Computed values

lone P ad-atom on Os(0001)
functional: r2SCAN+rVV10
nearest-neighbour distance to Os at the saddle point for the most facile hop: 2.29 angstrom
vertical distance above the clean surface's outermost atom at the saddle of the minimum-barrier hop: 1.83 angstrom
q_Bader(TS), lowest-barrier hop: -0.11 e
adatom spin moment magnitude (Hirshfeld) at the lowest-barrier hopping saddle point: 0.00 Bohr magnetons